Calculated properties

Compound & Case & Method & Remark & Quadrupole coupling C_Q of ⁶⁷Zn [MHz] \\
\hline
amorphous InGaZnO4 (cooled at 3 K/ps) & Zn atom (bonded to 4 O; 2.47 Å from the defect) at interstitial H (charge -1; as a hydroxyl; nearest metals Ga at 2.4 Å, Zn at 2.5 Å, Ga at 2.5 Å, Zn at 2.7 Å and Zn at 2.8 Å) & HSE06 on r²SCAN geometries & such values missed their lab check; a learned potential made the glass; it may ionize in a larger cell; metals trap two of the electrons, and in HSE06 such forms are almost never as stable as charge +1; includes a lasting rearrangement of the glass & 24.8 \\